Simulation summary

When an unsupported 6-cation-layer HfO₂ (001) slab cleaved from the monoclinic P21/c phase (2×1 cell, bare, doped with 1 Ti for Hf per 53 Å² cell, dopants in the second cation layer) is calculated with LDA on r²SCAN+rVV10 geometries (remark: the same calculation in r2SCAN+rVV10 missed its lab check), the E_seg (vs. middle of the film, negative = favorable) is -0.133 eV per Ti.